According to PBEsol (partly with r²SCAN force constants) + T-matrix, Cd on Si's site in 3C-SiC [F-43m] (charge -2) (remark: not checked against measurements; the defect's scattering is probably a little low; a weak resonance can come from the cell's size; from a small supercell, whose images affect the defect strongly) has a phonon frequency at the scattering resonance of 3.9 THz.
According to ωB97X-D3(BJ), gaseous ZnF(NH2)⁺ (doublet, cation of: amidofluorozinc) has a ZPVE of 0.708 eV, a lowest harmonic frequency of 127 1/cm and a highest harmonic frequency ω$_{max}$ of 3527 1/cm.